First-principles data

formula; system; method; remark; ΔH(298 K) relative to separated reactants [kJ/mol]
reactant complex of the gas-phase ligand exchange RuOF4 + SiH3N(CH3)2 → RuO(N(CH3)2)F3 + SiH3F; singlet spin state; PBE0-D3(BJ)//ωB97X-D3(BJ); not checked against measurements; -91.3
pre-reactive complex for gas-phase ligand exchange between WOF₄ and Al(CH₃)₃ to form WO(CH₃)F₃ and Al(CH₃)₂F; singlet spin state; PBE0-D3(BJ)//ωB97X-D3(BJ); not checked against measurements; -22.9
gas-phase ligand-exchange intermediate (reactants AlF₃ + Al(CH₃)₃, products Al(CH₃)F₂ + Al(CH₃)₂F); spin multiplicity 1, containing both the breaking and the forming bonds; PBE0-D3(BJ)//ωB97X-D3(BJ); not checked against measurements; -165.8
the reactant complex of the gas-phase oxidative addition IrCp + SiH2Cl2 → IrH(SiHCl2)Cp; triplet; ωB97M-V//ωB97X-D3(BJ); "not checked against measurements; strong spin-orbit coupling is left out"; -105.1
reactant-side complex (MoOCl₄ + HOSiH₂OSiH₂OH → MoO(OSiH₂OSiH₂OH)Cl₃ + HCl, gas phase); "singlet; second reactant: a molecular model of a pair of neighbouring silanols; surface modeled: silica"; PBE0-D3(BJ)//ωB97X-D3(BJ); not checked against measurements; -64.4
the reactant complex of the gas-phase ligand exchange Al(CH3CH(CH3)O)(CH3)2 + AlH3 → AlH(CH3)2 + AlH2(CH3CH(CH3)O); singlet; ωB97M-V//ωB97X-D3(BJ); not checked against measurements; -102.1
reactant complex of the gas-phase reaction MoH2Cp2 + SiH3NHSiH3 → MoH(N(SiH3)2)Cp2 + H2; "singlet; second reactant: a molecular model of an imide bridge; surface modeled: silicon nitride"; PW6B95-D3(BJ)//ωB97X-D3(BJ); not checked against measurements; -31.1
reactant-side complex (WCl₅ + Si(NH₂)(OSiH₃)₃ → W(NH₂)Cl₄ + SiCl(OSiH₃)₃, gas phase); "doublet; second reactant: a molecular model of an amino group on oxide; surface modeled: silicon oxynitride"; r²SCAN-D4//ωB97X-D3(BJ); "not checked against measurements; strong spin-orbit coupling is left out"; -106.9
intermediate of the gas-phase silylation Ru(EtCp)2 + SiH4 → Ru(EtCp)(SiH3) + EtCpH; "singlet, whose only reacting bonds are the old Ru-C and the new Ru-Si; EtCpH: 1-ethylcyclopentadiene"; PBE0-D3(BJ)//ωB97X-D3(BJ); not checked against measurements; 98.4
the product complex of the gas-phase silylation Rh(CH2CHCHCH2)Cp + SiH4 → Rh(CH2CHCHCH2)(SiH3) + CpH; singlet; PBE0-D3(BJ)//ωB97X-D3(BJ); not checked against measurements; -9.6
an intermediate of the gas-phase ligand exchange Ir(acac)(CO)2 + SiH2Cl2 → IrCl(CO)2 + SiH2ClOC(CH3)(CHC(CH3)(O)); "singlet, with both the old and the new bonds; acac: acetylacetonate"; PBE0-D3(BJ)//ωB97X-D3(BJ); not checked against measurements; 82.1
the reactant complex of the gas-phase reaction CoCp(CO) + Si(OH)(OSiH3)3 → CoH(OSi(OSiH3)3)Cp(CO); "triplet; second reactant: a molecular model of a lone silanol; surface modeled: silica"; PW6B95-D3(BJ)//ωB97X-D3(BJ); not checked against measurements; -48.7